Calculated properties

Crystal	Space group	System	Theory	Remark	Result	experiment
MoReSe4	P-6m2, No. 187	-	DFT (PBE)	-	near-Fermi-level density of states (DOS, window half-width ≈ 0.2 eV) 0.590 states/eV per atom; spin polarization around the Fermi energy 7.47 %; maximum local spin moment 0.213 μB	-
Y4PdGe8	Pmm2, No. 25	under an applied pressure of 5 GPa	DFT (PBEsol)	-	calculated energy gap 0.0 eV	-
CsLiSO	P3m1, No. 156	-	DFT (PBE)	-	mass density 2.982 g/cm^3; mean nearest-neighbour distance 2.166 Å; a-axis length 4.840 Å; lattice constant c 10.31 Å; average distance from the Cs site to its first coordination shell 3.231 Å	-
TiVO4	Cmmm	+0.8% biaxial strain in the (100) plane	DFT (PBEsol)	-	near-Fermi-level density of states (DOS, window half-width ≈ 0.2 eV) 0.476 states/eV per atom; spin polarization around the Fermi energy 98.30 %; maximum local spin moment 0.743 μB; energy relative to the unstrained structure 2.303 meV/atom; avg. in-plane stress (+ = tension) 4.622 GPa	-
SrCdO2	R-3m, No. 166	at the lattice parameters of SrCaO2	DFT-LDA	-	C11 175.8 GPa; C12 94.12 GPa; C13 68.05 GPa; C33 180.2 GPa; C44 32.69 GPa	-
ZrSnSe4	P-4m2, No. 115	-	PBE+SOC	-	near-Fermi-level density of states (DOS, window half-width ≈ 0.2 eV) 0.202 states/eV per atom	-
Ta3Ru2Al3	Pmm2, No. 25	-	DFT (PBE)	-	formation energy per atom -0.3 eV/atom	-
ZrPtS2Se2	-	nanosheet, biaxial strain ε∥ = +0.75%	GLLB-SC	-	mh* (harmonic average over directions) 0.632 m_0	-
SrAl2ZrO6	I-42m, No. 121	-	DFT (PBEsol)	-	volume per atom 10 Å³ per atom	-
Cs4BiNbCl12	R-3m, No. 166	-	DFT (PBE)	-	mass density 3.115 g/cm^3; mean nearest-neighbour distance 2.772 Å; a-axis length 7.766 Å; lattice constant c 38.55 Å; average distance from the Cl site to its first coordination shell 2.558 Å	-
CuTe2I	P2_1/c, No. 14	[001]–[010] shear strain: +4.5%	HSE06 hybrid DFT	-	calculated energy gap 1.4 eV	unstrained CuTe2I (P21/c): optical gap 1.2 eV (single crystal, 298 K, spectral reflectance)
Ti4CN3	P4/mmm, No. 123	-	PET-OMAD-S (machine-learned potential)	-	volume per atom 9 Å³ per atom	-
GeWSe4	P2/m, No. 10	-	rev-vdW-DF2	-	volume per atom 22 Å³ per atom	-
ordered InSb0.75P0.25	P-43m, No. 215	-	r2SCAN meta-GGA	doubtful: the gap is so narrow that the bands may be crossed or inverted	calculated smallest direct gap 0.123 eV	-
SnGeSe2	-	sheet	HSE06 hybrid DFT	doubtful: the k-points may have missed a band edge, or a crossing of bands	E_vac − E_VBM 5.1 eV	-
AuB3O6	C2	-	MACE-MPA-0 (machine-learned potential)	-	Voigt–Reuss–Hill shear modulus 19.60 GPa; polycrystalline Young's modulus (Hill) 53.64 GPa	-
Ba2ZrTaO6	P4/mmm, No. 123	+1% strain applied along the [100] axis	MACE-MPA-0 (machine-learned potential)	-	volume per atom 15 Å³ per atom	-
Mg2Cd3Zn3O8	P3m1	+1.2% uniaxial strain along [0001]	DFT (PBEsol)	-	volume per atom 13 Å³ per atom	-
PdCu2AuSn2	I4mm, No. 107	-	DFT (PBE)	-	volume per atom 18 Å³ per atom	-
Pb2SbVO6	Pmm2, No. 25	-0.5% strain applied along the [010] axis	DFT (PBEsol)	-	volume per atom 13 Å³ per atom	-
MoSnS4	Cmmm	-	DFT (PBE)	-	near-Fermi-level density of states (DOS, window half-width ≈ 0.2 eV) 0.584 states/eV per atom	-
Al2Ga2P2AsSb	Cm	-1.5% biaxial strain in the (100) plane	PET-MAD-S 1.6 (machine-learned potential)	-	volume per atom 23 Å³ per atom	-
bismuth trioxide (Bi2O3)	Fdd2, No. 43	-1% (010) biaxial strain	DFT (PBEsol)	-	energy relative to the unstrained structure 1.098 meV/atom; avg. in-plane stress (+ = tension) -0.973 GPa	-
LaBiAl2O6	R32	-1.5% biaxial strain in the (0001) plane	DFT (PBE)	-	strain perpendicular to the (0001) plane 0.748 %	-
SnSi2O6	C2	+2.4% biaxial strain in the (100) plane, other dimensions held	DFT-LDA	-	calculated energy gap 3.2 eV	-
PbCaTi2O6	I-42m, No. 121	at the lattice parameters of PbCaHf2O6	r2SCAN meta-GGA	doubtful	mh* (harmonic average over directions) 1.385 m_0	-
ordered Zn0.25Cd0.75Te	P-43m, No. 215	-	Stillinger-Weber (force field)	-	Voigt–Reuss–Hill shear modulus 20.49 GPa; polycrystalline Young's modulus (Hill) 53.45 GPa; C11 66.86 GPa; C12 34.76 GPa; C44 24.13 GPa; Poisson's ratio from the Hill-averaged bulk and shear moduli 0.304	-
ordered InGa0.5Al0.5Se3	P-6m2, No. 187	-	PBEsol+D3(BJ)-ATM	-	volume per atom 24 Å³ per atom	-
scandium monoselenide (ScSe)	P-3m1, No. 164	-	PBE+D3(BJ)	-	formation energy per atom -1.5 eV/atom	-
WHf3Si4	Pmm2, No. 25	-	DFT (PBE)	-	near-Fermi-level density of states (DOS, window half-width ≈ 0.2 eV) 0.523 states/eV per atom	-
monoclinic indium digermanate	-	[100]–[010] shear strain: +5.4%	MACE-MPA-0 (machine-learned potential)	-	energy relative to the unstrained structure 5.572 meV/atom; shear stress τ 2.416 GPa	-
CaMnO2	C2/m, No. 12	-	BLYP	-	net magnetization 0.0 μ_B/atom	-